MgZn4SeTe4 in Cm by DFT-HSE06 → calculated energy gap 1.71 eV
Be4Si4SbNAs6 in P1, triclinic by evGW@r²SCAN → calculated energy gap 0.65 eV
AuCs2Br7(100) in I4/mmm, tetragonal, film 4.0 angstroms in thickness by DFT-PBEsol → calculated energy gap 0.64 eV
Sn2SiGeO6 in C2/m, monoclinic by DFT (LDA) → calculated energy gap 0.53 eV
Y2ScGa6 in P6/mmm, (10-10) surface, 12.7 Å film by DFT-HSE06 → calculated energy gap 0.00 eV
Pt8Co(100) in I4/mmm, tetragonal, film 8.2 angstroms in thickness by DFT-HSE06 → calculated energy gap 0.00 eV
Y3PTe2(10-10) in P-3m1, trigonal, film 7.1 angstroms in thickness by AM05 → calculated energy gap 0.00 eV
Ta4NiP in P4/mcc by HSEsol → calculated energy gap 0.00 eV
In3PdCa3Ge2(10-10) in P-62m, hexagonal, film 6.3 angstroms in thickness by DFT-HSE06 → calculated energy gap 0.00 eV
Ta4Mo in I4/mmm, (101) surface, 9.5 Å film by DFT-HSE06 → calculated energy gap 0.00 eV
Ni6PdFe3 in P2_1/m, monoclinic by DFT-HSE06 → calculated energy gap 0.00 eV
Li2TlCl3 in P-4m2 by mBEEF → calculated energy gap 4.41 eV
SrPdZnSn2 in P4/nmm, (100) surface, 9.1 Å film by DFT-HSE06 → calculated energy gap 0.00 eV
NiCo2TaSi5 in P3m1, trigonal by DFT-r2SCAN → calculated energy gap 0.00 eV
BeNa2GeSe4 in I-4, tetragonal by DFT-HSE06 → calculated energy gap 3.06 eV
InAgS2O8 in C2/m, monoclinic by DFT-HSE06 → calculated energy gap 4.48 eV
Mg2CdZn2Se5 in I-4m2, (100) surface, 6.2 Å film by HISS → calculated energy gap 3.09 eV
InPt2U2 in P4/mbm, tetragonal by DFT-HSE06 (remark: not the ground state) → calculated energy gap 0.00 eV [experimental value: band gap 0 eV (U3Si2 type, a metal, no gap)]
ordered In0.2Al0.8Sb(100) in I-4m2, tetragonal, film 6.6 angstroms in thickness by HISS+SOC → calculated energy gap 0.60 eV
Sr3MgIn2, (110) film, about 9 Å thick, with Sn for the outermost In by DFT-HSE06 → calculated energy gap 0.00 eV
Cd3SSe2(10-10) in P6_3mc, hexagonal, film 11.0 angstroms in thickness by DFT-PBEsol → calculated energy gap 1.16 eV
potassium monophosphide(100) in P2_12_12_1, orthorhombic, film 6.0 angstroms in thickness by HISS → calculated energy gap 1.52 eV
Ga2CuPtCa(100) in P4/nmm, tetragonal, film 4.3 angstroms in thickness by DFT-PBEsol → calculated energy gap 0.00 eV
Sn3Ni2IrLa3(10-10) in P-62m, hexagonal, film 12.8 angstroms in thickness by DFT-HSE06 → calculated energy gap 0.00 eV